DFT results

[PET-OMat-S (machine-learned potential)] tetragonal CsKNa2Se2 (P4mm): Voigt–Reuss–Hill shear modulus = 8.68 GPa, E_Hill = 22.46 GPa, elastic tensor component C11 = 34.12 GPa, elastic tensor component C12 = 6.99 GPa, elastic tensor component C13 = 14.17 GPa, elastic tensor component C33 = 24.45 GPa